DFT results

Formula  Case  Functional  Remark  Result
freestanding ZrO2 membrane with (001) faces and 6 cation layers, derived from the monoclinic P21/c polymorph  (2×1) slab cell, clean, 1 La-for-Zr and 1 F-for-O substitutions per 54 Å² surface unit cell, dopants at the slab centre  PBEsol on r2SCAN+rVV10 geometries  not checked against measurements  solution energy of La taking up hexagonal La2O3 and HF and giving off monoclinic ZrO2 and H2O -0.635 eV per La; absolute value of the change in the vacuum potential jump on dopant incorporation 0.01 eV
a free-standing (111) film of 6 cation layers cut from cubic (fluorite, Fm-3m) CeO2  1×2 cell, bare, doped with 2 La for Ce and 1 O vacancy per 102 Å² cell, dopants in the second cation layer  r2SCAN+rVV10  not checked against measurements  solution energy (taking up hexagonal La2O3 and giving off fluorite CeO2) 0.069 eV per La; dopant-induced shift in the vacuum-level step ΔE_vac (dopant side minus far side) -0.43 eV
a free-standing (110) film of 6 cation layers cut from rutile (P42/mnm) GeO2  2×1 cell, bare, doped with 2 La for Ge and 1 O vacancy per 36 Å² cell, dopants in the second cation layer  r2SCAN+rVV10  not checked against measurements  solution energy (taking up hexagonal La2O3 and giving off rutile GeO2) 0.773 eV per La; dopant-induced shift in the vacuum-level step ΔE_vac (dopant side minus far side) -1.60 eV
unsupported (100) nanosheet comprising 6 cationic layers of orthorhombic Pca21-Hf0.5Zr0.5O2  polar axis c, Hf and Zr in alternate planes, 1×2 cell, bare, doped with 1 La for Hf and 1 F for O per 51 Å² cell, dopants in the outermost cation layer at the face with the lower vacuum level before doping  PBEsol on r2SCAN+rVV10 geometries  not checked against measurements; the doped film is only metastable  solution energy of La taking up hexagonal La2O3 and HF and giving off monoclinic HfO2 and H2O -2.323 eV per La; change with doping in E_vac(high) − E_vac(low), with high and low denoting the faces as ranked before doping 0.84 eV
a free-standing (001) film of 6 cation layers cut from antipolar orthorhombic (Pbca) HfO2  indexed on a 10.0 × 5.2 × 5.0 Å cell, bare, doped with 2 La for Hf and 1 O vacancy per 52 Å² cell, dopants in the middle layers  r2SCAN+rVV10  not checked against measurements  La solution energy with hexagonal La2O3 as reactant and monoclinic HfO2 as product 0.657 eV per La; absolute value of the change in the vacuum potential jump on dopant incorporation 0.09 eV